DFT results

| formula | symmetry | system | functional | relative coherence contribution to the lattice thermal conductivity at room temperature (BTE, machine-learned potential) [%] | fractional four-phonon scattering rate Γ4/Γ_tot of heat-carrying phonons at room temperature from the Boltzmann transport equation (BTE) using an ML interatomic potential [%] | MFP below which phonons contribute 50% of κ_lat at room temperature (ML potential, BTE) [nm] | κ_lat (a axis, 300 K, MLIP-BTE) [W m⁻¹ K⁻¹] | BTE-calculated LTC along the b axis at room temperature using a machine-learning force field (MLFF) [W m⁻¹ K⁻¹] | κph ∥ c (300 K, BTE, ML potential) [W m⁻¹ K⁻¹] |
|---|---|---|---|---|---|---|---|---|---|
| Cu2NiWSe4 | P-42m | temperature: 300 | Boltzmann equation in PET-MAD, on a structure that the potential relaxed and DFT didn't | 1.19 | 7.9 | 119.1 | 6.06 | 6.06 | 5.84 |
| Ba₅Hf₂W₂O₁₅ | P3̄m1, no. 164 | temperature: 300 | Boltzmann equation in PET-MAD, on a structure that the potential relaxed and DFT didn't | 14.16 | 5.6 | 13.4 | 3.92 | 3.92 | 2.07 |